First-principles data

When a surface Ni atom (bonded to 4 Si, and to P of the adsorbate; 0.2 Å above the adsorbate-free surface's top heavy atom) beside intact adsorbed PH3 on bare NiSi(010), in the setting Pnma, whose b is the shortest axis (coverage 0.89 per nm²) is calculated with RPBE ΔSCF on r²SCAN+rVV10 geometries (remark: its lab check passed, but had no case like this; the thin slab distorts; the surface is metastable, as it has a lower form; its calibration, in a metal, may not carry over; at best metastable, as a reacted form is lower), the binding energy of the Ni 2p3/2 photoemission line (zero at the Fermi level, calibrated using one measured line) is 853.30 eV.

We ran PBEsol ΔSCF on r²SCAN+rVV10 geometries on a surface Ni atom (bonded to 6 Al and 4 Ni, and to C of the adsorbate; 0.1 Å below the adsorbate-free surface's top heavy atom) beside intact adsorbed HCOOH on clean NiAl(110) slab (coverage 1.08 per nm²) (remark: its lab check passed, but had no case like this) and found that its binding energy of the Ni 2p3/2 photoemission line (zero at the Fermi level, calibrated using one measured line) is 853.06 eV and its Ni 2p3/2 chemical shift referenced to the substrate's own Ni 2p3/2 line is 0.19 eV.

When a Ni atom (bonded to 4 C, and to Al and 2 Ru of the surface) of intact adsorbed NiCp2 on clean RuAl(110) slab (coverage 1.00 per nm²) is calculated with PBEsol ΔSCF on r²SCAN+rVV10 geometries (remark: its lab check passed, but had no case like this; partly dissociated, with a bond stretched by over 18%; its calibration, in a metal, may not carry over; less sure for a transition metal in a compound), the binding energy of the Ni 2p3/2 photoemission line (zero at the Fermi level, calibrated using one measured line) is 852.41 eV.